Calculated properties

We ran LDA on Si substituting for As (site 1 of 2) in Ca8As5P [I-4] (1 in 10) and found that its density of states within about 0.4 eV of the Fermi energy is 0.506 states/eV per atom.
When a tellurium atom occupying a sulfur lattice site (site 3 of 5) in MgZn7S5Se3 [Cm, no. 8] (1 in 10) is calculated with vdW-DF-cx, the calculated largest Eg near the Fermi energy is 1.273 eV and the calculated energy of the lowest unoccupied state relative to the highest occupied state is 1.273 eV.
We ran DD-r2SCANH on a germanium atom occupying a tin lattice site in zinc indium tin oxide (ZnIn2SnO6) [R3, no. 146] (1 in 7) and found that its calculated largest Eg near the Fermi energy is 3.929 eV and its calculated energy of the lowest unoccupied state relative to the highest occupied state is 3.929 eV.
When Fe5Rh intermetallic [C2/m, no. 12] is calculated with HSE06, the total magnetic moment per atom is 2.6 Bohr magnetons per atom.